| Formula | Symmetry | Case | Method | Remark | Result |
|---|---|---|---|---|---|
| In5P2AsSb2 | Imm2 | (100) surface, 4.4 Å film | HISS | - | computed VBM–CBM gap 2.23 eV |
| Zr2NiZn3 | - | slab cut parallel to the (10-10) plane, thickness: approx. 9 Å, indexing: ordered cell, substitution: Ag for outermost Zn | PBEsol | - | magnetic moment per atom 0.12 μ_B/atom |
| Ba4Sr4Ca5 | I4/m | - | vdW-DF2 | doubtful: it includes the strain energy of another functional's geometry | enthalpy of formation 0.04 eV atom⁻¹ |
| Ag2Cr2SiS6(010) | No. 12 | d_slab = 10.2 Å | r2SCAN | not the ground state | E_vac − E_VBM 5.40 eV |